crystal & space group & method & E_form [eV/atom] & lab value \\
\hline
HfN & P63/mmc & r²SCAN & -1.89 & HfN (Fm-3m): formation enthalpy = -368.84 kJ/mol, or -1.9114 eV/atom (298 K) \\
La2AgSi3 & P-6m2 & r²SCAN & -0.65 & - \\